DFT results

OFR2 run on W2VNb [Fm-3m, cubic] finished: DOS near EF (about ±0.2 eV) = 0.756 states/eV per atom, average vF = 6.021 10⁵ m/s